At the optB88-vdW//rev-vdW-DF2 level, HF* dissociation into F* and H* on C-covered Mo(110) (11.6 C atoms nm⁻²) (cell cross-section 1.12 nm^2) (remark: the same calculation in rev-vdW-DF2 missed its lab check on clean surfaces' barriers; the layer has a lower arrangement that the search missed; the surface itself rearranges; counts from the reactant's rearranged layer; the search may have missed a lower arrangement of the layer; may include a further rebuilding of the surface) shows a transition-state destabilization relative to the clean surface, both energies referenced to the gas (positive = less stable) of 0.11 eV.
According to rev-vdW-DF2, the reaction Ru(Cp)* → Ru(cyclo[CCHCHCHCH])* + H* on Ru(0001) precovered with 3.9 CN per nm² (cell cross-section 1.02 nm^2) (remark: this method missed its lab check on clean surfaces' barriers; it binds differently on the clean surface) has a transition-state destabilization relative to the clean surface, both energies referenced to the gas (positive = less stable) of -0.35 eV.
At the optB88-vdW//rev-vdW-DF2 level, the reaction Rh(acac)(cod)* → Rh(cyclo[CH2CH2CHCHCH2CHCHCH])(acac)* + H* on Rh(111) precovered with 10.2 H per nm² (1.57 nm² cell, acac: acetylacetonate, cod: 1,5-cyclooctadiene) (remark: the same calculation in rev-vdW-DF2 missed its lab check on clean surfaces' barriers; it binds differently on the clean surface) shows a transition-state destabilization relative to the clean surface, both energies referenced to the gas (positive = less stable) of 0.48 eV.